We ran PBEsol (partly with r2SCAN force constants) + T-matrix on Co on C's site in 3C-SiC (F-43m) (charge +1, Co relaxed off the site, like an interstitial beside a vacancy) (remark: not checked against measurements; the defect's scattering is probably a little low; a weak resonance can come from the cell's size; from a small supercell, whose images affect the defect strongly; rough, as a distortion around the defect is nearly unstable) and found that its phonon frequency at the scattering resonance is 2.1 THz.